DFT results

MnFe3 in No. 12 | RPBE (remark: doubtful: it includes the strain energy of another functional's geometry) | formation energy 0.1 eV per atom
Cd2SSe in No. 166 | rev-vdW-DF2 (remark: doubtful: it includes the strain energy of another functional's geometry) | formation energy -0.5 eV per atom
WZ InP | PET-OMAD-S (machine-learned potential) | formation energy -0.2 eV per atom; vs measured: InP (F-43m): formation enthalpy -22 kcal/mol
ScCu2InO4 in No. 12 | SevenNet-l3i5+D3(BJ) (machine-learned potential) | formation energy -1.8 eV per atom
Nb7WCN5 in No. 38 | SevenNet-l3i5 (machine-learned potential) | formation energy -0.7 eV per atom
KAl2TaO6 in No. 99 | MACE-MPA-0 (machine-learned potential) | formation energy -2.5 eV per atom
MoWCr2N2 in No. 99 | DFT (PBE) | formation energy -0.2 eV per atom
Cd2STe in No. 12 | DFT (PBE) | formation energy -0.4 eV per atom
In7BAs8 in Pmm2 | DFT (PBEsol) | formation energy -0.1 eV per atom
Sr2FeVO6 in P4/mmm | DFT (PBE) (remark: doubtful: it includes the strain energy of another functional's geometry) | formation energy -2.4 eV per atom
Eu2STe in No. 166 | PET-OMat-S (machine-learned potential) | formation energy -1.9 eV per atom
RuIr2Co3 in P3m1 | DFT (PBE) | formation energy 0.1 eV per atom
CdMg4Se5 in No. 119 | DFT (PBE) | formation energy -1.1 eV per atom
PbY2ZrO6 in No. 155 | rSCAN (remark: doubtful: it includes the strain energy of another functional's geometry) | formation energy -3.1 eV per atom
TiSnSe4 in No. 65 | DFT (PBEsol) | formation energy -0.5 eV per atom
LaSbRu2O6 in No. 146 | revTPSS (remark: doubtful: it includes the strain energy of another functional's geometry) | formation energy -1.5 eV per atom
ZrSiO4 in No. 166 | SevenNet-l3i5+D3(BJ) (machine-learned potential) | formation energy -2.8 eV per atom; vs measured: ZrSiO4 (phase not stated): formation enthalpy -2033.4 kJ/mol (298 K)
Pb3SnRu2O9 in No. 123 | vdW-DF2 (remark: doubtful: it includes the strain energy of another functional's geometry) | formation energy -1.2 eV per atom
Nb3VO8 in P2/m | DFT (PBE) | formation energy -2.5 eV per atom
InGaO3 in No. 155 | DFT (PBEsol) | formation energy -1.8 eV per atom
Pb2ZrTiO6 in No. 123 | DFT (PBE) | formation energy -2.4 eV per atom
TiNbCo4 in F-43m | rSCAN (remark: doubtful: it includes the strain energy of another functional's geometry) | formation energy -0.1 eV per atom
Pb5Si3C2 in Cm | r²SCAN+SOC (remark: doubtful: it includes the strain energy of another functional's geometry) | formation energy 0.5 eV per atom
Ni21C6Sb2 in No. 225 | DFT (PBE) | formation energy 0.1 eV per atom
Ta2Nb4C3 in No. 8 | DFT (PBEsol) | formation energy -0.6 eV per atom
ScPb2PTe6 in No. 225 | DFT (PBE) (remark: doubtful: it includes the strain energy of another functional's geometry) | formation energy 0.0 eV per atom
WTaS4 in No. 10 | r²SCAN+rVV10 (remark: doubtful: it includes the strain energy of another functional's geometry) | formation energy -0.9 eV per atom
HfTiSe4 in No. 7 | DFT-LDA (remark: doubtful: it includes the strain energy of another functional's geometry) | formation energy -1.1 eV per atom
Al4P2AsSb in R3m | PBEsol+D3 | formation energy -0.4 eV per atom
Pt2PdNiSi4 in No. 6 | DFT-LDA (remark: doubtful: it includes the strain energy of another functional's geometry) | formation energy -0.6 eV per atom
BiSb3S6, 2D form | LAK (remark: doubtful: it includes the strain energy of another functional's geometry) | formation energy -0.3 eV per atom
GeCO4 in No. 3 | WC (remark: doubtful: it includes the strain energy of another functional's geometry) | formation energy -1.2 eV per atom